Calculated properties

When a surface Ga atom (bonded to 3 As, and to C of the adsorbate; 0.7 Å below the adsorbate-free surface's top heavy atom) beside intact adsorbed CO on bare In0.5Ga0.5As(110) (coverage 0.69 per nm²) is calculated with r2SCAN ΔSCF on r2SCAN+rVV10 geometries (remark: its lab check passed, but had no case like this; the alloy is an ordered stand-in; its calibration, in a metal, may not carry over), the core-level Ga 2p3/2 binding energy (from the vacuum level of the adsorbate-free surface, calibrated to one measured line) is 1122.05 eV.
When gaseous GaMe2(SiH3) (name: dimethyl(silyl)gallium) is calculated with binary-encounter-Bethe (BEB) theory on Hartree-Fock orbitals with an ωB97M-V threshold (remark: this method missed its lab check), the peak total electron-impact ionization cross section is 13.6 Å².